Within r2SCAN+rVV10, cubic BiKS2 (#227) is found to have a bulk modulus of 48 GPa.